## bare GaAs(110) following hydrogen adsorption, 17.7 × 10¹⁴ cm⁻² H added, 1.35 nm² cell
r2SCAN+rVV10 results
remark: a rebuilt layer, which a real surface needn't reach; from a provisional projection
average ICOHP of uncleaved gallium–arsenic back bonds before the surface is modified (raised surface Ga with 2 added H attached): -5.55 eV
⟨ICOHP⟩ of intact Ga–As back bonds after modification (lifted surface Ga carrying 2 added H): -3.97 eV